Calculated properties

1. As2 Co1 Ni1 in Pnnm, orthorhombic, (001) slab, 9.1 Å film: GGA-PBE DOS within ~0.4 eV of E_F 0.691 states/eV per atom